Calculated properties

Within DFT-r2SCAN, Cm (Fm-3m) is found to have a ΔE_f with SOC of -0.011 eV atom⁻¹ and a D(E_F) with spin-orbit interaction of 1.01 per eV per atom.

Within DFT-r2SCAN, Cm6HfO12 (R-3) is found to have a ΔE_f with SOC of -3.459 eV atom⁻¹ and a D(E_F) with spin-orbit interaction of 0.47 per eV per atom.

Within DFT-r2SCAN, Eu4CmS5 (I4/mmm) is found to have a ΔE_f with SOC of -2.378 eV atom⁻¹ and a D(E_F) with spin-orbit interaction of 0.37 per eV per atom.

Within DFT-r2SCAN, AmCm4O10 (R-3m) is found to have a ΔE_f with SOC of -3.119 eV atom⁻¹ and a D(E_F) with spin-orbit interaction of 0.49 per eV per atom.